BaCuGe3 (I4mm, tetragonal), (100) surface, t_film = 4.5 Å
functional: r2SCAN
nearest-neighbor distance averaged over all atoms: 2.664 Å
film thickness measured between the outermost atomic centers: 2.824 Å
shortest interatomic distance d_min: 2.429 Å

T′-La4Ni3O8, P_Ni defect (site 2 of 2), 1/6 substitution
functional: PBEsol
remark: doubtful
substitutional energy: 0.21 eV

MgTi2Pd4Zn (R-3m), neutral Zn vacancy, 32-atom cell
functional: N12
density of states within about 0.4 eV of the Fermi energy: 0.935 states/eV per atom

AlBCu2S4 (I-4, tetragonal)
functional: r2SCAN
E_form: -0.72 eV/atom

As2Cu2Hf (P-3m1, trigonal), Li_i[0] defect, simulation box of 30 atoms
functional: PBEsol
density of states within about 0.4 eV of the Fermi energy: 0.273 states/eV per atom

AlAu2BaGa (I-4m2, tetragonal), (100) surface, t_film = 8.9 Å
functional: PBEsol+D3
density of states within about 0.2 eV of the Fermi energy: 0.708 states/eV per atom

Ni3PdSc4 (R-3m, rhombohedral), Au_Pd defect, 1/4 substitution
functional: optB88-vdW
remark: doubtful: it includes the strain energy of another functional's geometry
substitutional energy: 0.23 eV

AlCuTi (Amm2, orthorhombic), Cu_Ti[0] defect (next to 5 Al, 7 Cu and 4 Ti), 36-atom cell, chemical potentials of the pure elements
functional: MACE-MPA-0 (machine-learned potential)
formation energy E_f: 0.77 eV